compound	functional	remark	result
pseudomorphic Os on bare c-TaN(100)	r2SCAN+rVV10	this method missed its lab check on wetting; depends on the slab's thickness, as the crystal is unstable; includes a change of the substrate itself; a form with a torn or sheared substrate is lower; a soft, vacancy-free slab, unlike the real crystal; the slab's layers can slide, which moves energies by 0.2 eV	layer 2 addition energy per atom, relative to the equilibrium bulk metal 0.80 eV
Fe on Ru(0001) in pseudomorphic registry	RPBE	the same calculation in r2SCAN+rVV10 missed its lab check on wetting; a layer relaxed to another structure in this method	layer 2 addition energy per atom, relative to the equilibrium bulk metal 0.02 eV; layer 3 addition energy per atom, relative to the equilibrium bulk metal 0.17 eV
pseudomorphic Al on bare c-TaN(100)	PBEsol	the same calculation in r2SCAN+rVV10 missed its lab check on wetting; depends on the slab's thickness, as the crystal is unstable; a layer relaxed to another structure in this method; a soft, vacancy-free slab, unlike the real crystal; the slab's layers can slide, which moves energies by 0.2 eV	layer 2 addition energy per atom, relative to the equilibrium bulk metal 0.14 eV
pseudomorphic Pd on bare c-TaN(100)	r2SCAN+rVV10	this method missed its lab check on wetting; this method wrongly makes the bulk metal magnetic; depends on the slab's thickness, as the crystal is unstable; includes a change of the substrate itself; a form with a torn or sheared substrate is lower; a soft, vacancy-free slab, unlike the real crystal; the slab's layers can slide, which moves energies by 0.2 eV	layer 2 addition energy per atom, relative to the equilibrium bulk metal -0.01 eV
V on Ni(111) in pseudomorphic registry	RPBE	the same calculation in r2SCAN+rVV10 missed its lab check on wetting	layer 2 addition energy per atom, relative to the equilibrium bulk metal 0.13 eV; layer 3 addition energy per atom, relative to the equilibrium bulk metal 0.24 eV; energy cost per atom of placing the first monolayer in the second layer, with the substrate's top layer above it -0.59 eV
Zn on Pd(110) in pseudomorphic registry	RPBE	the same calculation in r2SCAN+rVV10 missed its lab check on wetting; the slab's magnetism may be an artefact	layer 2 addition energy per atom, relative to the equilibrium bulk metal 0.10 eV
Ag on Pd(111) in pseudomorphic registry	r2SCAN+rVV10	this method missed its lab check on wetting; the program warned about an electronic state; the slab's magnetism may be an artefact	layer 2 addition energy per atom, relative to the equilibrium bulk metal 0.01 eV; layer 3 addition energy per atom, relative to the equilibrium bulk metal 0.07 eV
pseudomorphic Pt on Au(110)	rev-vdW-DF2	the same calculation in r2SCAN+rVV10 missed its lab check on wetting; two layers have merged into one denser, buckled layer	layer 2 addition energy per atom, relative to the equilibrium bulk metal 0.00 eV; layer 3 addition energy per atom, relative to the equilibrium bulk metal 0.16 eV
pseudomorphic Mo on bare c-TaN(100)	RPBE	the same calculation in r2SCAN+rVV10 missed its lab check on wetting; depends on the slab's thickness, as the crystal is unstable; includes a change of the substrate itself; a soft, vacancy-free slab, unlike the real crystal; the slab's layers can slide, which moves energies by 0.2 eV	layer 2 addition energy per atom, relative to the equilibrium bulk metal -0.57 eV
Re on V(110) in pseudomorphic registry	r2SCAN+rVV10	this method missed its lab check on wetting; the slab's magnetism may be an artefact	layer 2 addition energy per atom, relative to the equilibrium bulk metal 0.50 eV; layer 3 addition energy per atom, relative to the equilibrium bulk metal 0.28 eV; energy cost per atom of placing the first monolayer in the second layer, with the substrate's top layer above it -0.19 eV
Ir on Pd(110) in pseudomorphic registry	r2SCAN+rVV10	this method missed its lab check on wetting; the slab's magnetism may be an artefact	layer 2 addition energy per atom, relative to the equilibrium bulk metal -0.25 eV
pseudomorphic W on bare c-TaN(100)	rev-vdW-DF2	the same calculation in r2SCAN+rVV10 missed its lab check on wetting; depends on the slab's thickness, as the crystal is unstable; includes a change of the substrate itself; a soft, vacancy-free slab, unlike the real crystal; the slab's layers can slide, which moves energies by 0.2 eV	layer 2 addition energy per atom, relative to the equilibrium bulk metal -0.43 eV
V on Pd(110) in pseudomorphic registry	r2SCAN+rVV10	this method missed its lab check on wetting; the slab's magnetism may be an artefact	layer 2 addition energy per atom, relative to the equilibrium bulk metal 0.32 eV; layer 3 addition energy per atom, relative to the equilibrium bulk metal -0.16 eV; energy cost per atom of placing the first monolayer in the second layer, with the substrate's top layer above it -0.53 eV
Ru on V(110) in pseudomorphic registry	r2SCAN+rVV10	this method missed its lab check on wetting; the slab's magnetism may be an artefact	layer 2 addition energy per atom, relative to the equilibrium bulk metal 0.64 eV; layer 3 addition energy per atom, relative to the equilibrium bulk metal 0.29 eV; energy cost per atom of placing the first monolayer in the second layer, with the substrate's top layer above it 0.14 eV
pseudomorphic Cu on Ag(110)	PBEsol	the same calculation in r2SCAN+rVV10 missed its lab check on wetting; two layers have merged into one denser, buckled layer	layer 2 addition energy per atom, relative to the equilibrium bulk metal 0.33 eV; layer 3 addition energy per atom, relative to the equilibrium bulk metal -0.04 eV
Rh on Pd(110) in pseudomorphic registry	r2SCAN+rVV10	this method missed its lab check on wetting; the slab's magnetism may be an artefact	layer 2 addition energy per atom, relative to the equilibrium bulk metal 0.08 eV; layer 3 addition energy per atom, relative to the equilibrium bulk metal 0.14 eV; energy cost per atom of placing the first monolayer in the second layer, with the substrate's top layer above it -0.27 eV